First-principles data

regular C-C bond with added 2 F near the interface of SiO2 on the polar faces of 4H-SiC (model 4), d = 1.1 Å into 4H-SiC, interface 1: SiO<sub>2</sub>/Si-face 4H-SiC(0001)
functional: TASK
remark: one site in one model; the passivant doesn't stay bonded at the defect; the defect moves or rebonds away from this site; the same calculation in HSE06 missed its lab check
E<sub>t</sub> − E<sub>v</sub> (+1/0), 4H-SiC: 0.42 eV
E<sub>t</sub> − E<sub>v</sub> (0/-2), 4H-SiC: 1.25 eV